According to r²SCAN, Sn2 Ta6 W5 [P4/mmm, #123] has a mass density of 15.69 g/cm3, an atomisation energy per atom of 7.29 eV/atom and a DOS at the Fermi level of 0.705 per eV per atom.

At the r2SCAN+rVV10 level, Ag1 Ba4 F4 Li1 Na2 Te4 [P-4m2, #115] shows a shear modulus G of 23 GPa and a Young's modulus E of 58 GPa.

At the r2SCAN+U level, O5 Ta1 U1 [Pbcm, #57] shows a η_OER of 0.86 V, a reaction Gibbs energy ΔG of the OH-to-O step of 1.28 eV, a ΔG(*OH) of 1.01 eV and a distance of the descriptor ΔG(*O) − ΔG(*OH) from 1.6 eV of 0.32 eV.

At the RPBE level, a Bi20 Cu12 K1 O24 Se10 Y2(001) slab [P4mm, #99] (remark: on the K side of (001), next to Cu) shows a dissociative adsorption barrier of gas-phase CO2 (RPBE) of 0.65 eV, a DFT-RPBE transition state energy for dissociative chemisorption of CO2 of 0.65 eV and an E_ads(dissociated CO2, adjacent fragments, RPBE) of 0.60 eV.

At the HSE06, as a correction to r2SCAN+rVV10 level, the (010) surface of NaLiAc2O2Te2 [Pccm] shows a HSE06 ionization potential of the most stable surface of 4.51 eV and an EA (HSE06) of 1.32 eV.

According to r2SCANh, Ge6 Hg1 In14 S28 [P-1, #2] has a mass density of 4.61 g/cm3 and a signed distance to the hull of all other phases (positive above) of 88 meV per atom.

According to r²SCAN, sodium arsenide [P6_3/mmc, #194] (temperature: 300, carriers: electrons, doping: 19) has a thermoelectric power factor (PF) anisotropy ratio, best/worst axis, with electron doping optimised for the best axis (AMSET, T = 300 K) of 1.1, a peak n-type ZT at room temperature with an assumed lattice thermal conductivity of 0.12, an electron deformation potential of 1.2 eV and an ion-clamped dielectric constant passed to AMSET of 7.2.

At the r2SCAN+rVV10 level, As1 Be1 P1 Sn1 [I2_12_12_1, #24] shows a bulk modulus B of 75 GPa.

According to r²SCAN, Ba1 Bi1 Li1 Se1 Sr1 [P6_3mc, #186] has a formation enthalpy of -1.54 eV/atom.

According to r²SCAN, Cu2 Ge1 I4 [P-3m1, #164] has an atomic volume of 31.8 Å3/atom.

According to r2SCAN+rVV10, Cs2 F4 Sr1 [Cmce, #64] has a mass density of 4.36 g/cm3, a signed distance to the hull of all other phases (positive above) of 26 meV per atom and an atomisation energy per atom of 4.48 eV/atom.

At the r²SCAN level, Ir2 Si2 Sm1 [I4/mmm, #139] shows a shear modulus G of 115 GPa and a Young's modulus E of 285 GPa.

At the HSE06+D3 level, a neutral tellurium monovacancy (V_Te) in Al1 Lu1 Te3 [Cmc2_1, #36] shows a M_tot(with vacancy) − M_tot(pristine) of 0.00 μB.

At the r²SCAN level, NiCu2Be2 [P4/mmm] (remark: the magnetic order is undecided) shows a maximum atomic magnetic moment μ_max of 0.19 μB, a spontaneous magnetization of 0.00 T, a magnitude of the spin polarisation of the Fermi-level density of states of 0.00 % and a FM stabilisation energy against the most favourable competing order of 0.0 meV per magnetic atom.

According to HSE, SiB4O8 [I-4] has a formation enthalpy of -2.56 eV/atom.

At the r²SCAN level, an Al3 Er1 Pt2(21-31) slab [P6/mmm, #191] shows a surface formation energy of 1.63 J m⁻².

According to r2SCAN+rVV10, Al1 C3 Y3 [P6_3/m, #176] has a formation enthalpy of -0.45 eV/atom.

At the r2SCAN+rVV10 level, Na2 Se2 Zn1 [Ibam, #72] shows a formation enthalpy of -1.10 eV/atom.

According to r²SCAN, a magnesium tungstate(110) slab [C2/m, #12] has a surface formation energy of 0.33 J m⁻².

At the r²SCAN level, Al2 Re1 Si6 W8 [I4mm, #107] shows an atomic volume of 14.3 Å3/atom.

At the r²SCAN level, a Ge5 Hf3 O24 Sr8(001) slab [I4_1/a, #88] shows a surface formation energy of 1.33 J m⁻².

According to HSE, Ba2AlTaO6 [P-3m1] has a formation enthalpy of -3.10 eV/atom.

At the HSEsol level, Cu1 I12 K5 Pb3 [P1, #1] shows a calculated direct gap Eg^dir of 3.29 eV, a mass density of 4.12 g/cm3 and a signed distance to the hull of all other phases (positive above) of 33 meV per atom.

According to r²SCAN, Fe1 Mn1 Sb1 [P4/nmm, #129] has a maximum atomic magnetic moment μ_max of 4.15 μB, a spontaneous magnetization of 0.00 T, a magnitude of the spin polarisation of the Fermi-level density of states of 0.00 % and a FM stabilisation energy against the most favourable competing order of -57 meV per magnetic atom.